Within DFT-r2SCAN, Al impurity at the fcc-Cu Σ13(431)[1̄11] STGB (substituting for Cu 1.3 Å from the boundary plane, one solute atom per 0.98 nm²) (remark: this method missed its lab check) is found to have a segregation energy from a substitutional site in bulk Cu (negative if bound) of -0.05 eV.